DFT results

CH3I adsorbed on the Ru(0001) surface by rev-vdW-DF2 => ΔZPE of adsorption 0 eV, adsorbate net charge from Bader charge analysis 0.14 e, adsorbate-induced work function change, one adsorbate per 1.02 nm² -0.95 eV, highest adsorbate normal-mode frequency (harmonic approximation) 3105 cm⁻¹
MoO2 adsorbed on the Mo(111) surface by rev-vdW-DF2 => ΔZPE of adsorption 0.04 eV, adsorbate net charge from Bader charge analysis -1.50 e, adsorbate-induced work function change, one adsorbate per 1.2 nm² 0.09 eV, highest adsorbate normal-mode frequency (harmonic approximation) 551 cm⁻¹